r²SCAN gives trigonal PbMg7S6Se2 (P3m1) a calculated minimum vertical band gap of 2.057 eV.
SevenNet-0 (machine-learned potential) gives monoclinic Zr2Nb2Ge3 (C2/m) (+2.25% isotropic strain within the (001) plane) a volume per atom of 18.8 A^3/atom.